First-principles data

r²SCAN+rVV10 gives tetragonal dicopper sulfide a total magnetic moment per atom of 0.00 Bohr magnetons per atom. r²SCAN gives Mn3O8Ti2 [C2/m] a highest magnetic moment on any atom of 3.95 μB, a volume magnetization μ_0M of 0.00 T and a FM stabilisation energy against the most favourable competing order of -30.5 meV per magnetic atom.